First-principles data

cubic Rh2As (Fm-3m, #225) was studied in GGA-PBEsol, where its volume equals 15 Å³/atom.
rutile titania ([110]–[001] shear strain: +5.4%) was studied in HSE, where its computed band gap equals 3.4 eV. As measured, unstrained TiO2 (rutile, P42/mnm) has a band gap of 3.0 eV (direct).
Within HSE, rhombohedral Cd3Hg2Te5 (R3m, #160) is found to have a computed smallest direct gap of 0.685 eV and a hole mass (harmonic mean over directions) of 0.128 m_e.
Within AM05, monoclinic Hg3Al3Sb3SO2 (Cm, #8) is found to have an electron effective mass of 0.21 m_e.